Formula & Symmetry & System & Theory & Theoretical minimum direct band gap [eV] \\
\hline
monoclinic Ge$_{7}$Si$_{5}$ & #8 & - & HSE06@PBE & 1.240 \\
SnSSe & - & freestanding sheet & HSEsol & 1.135 \\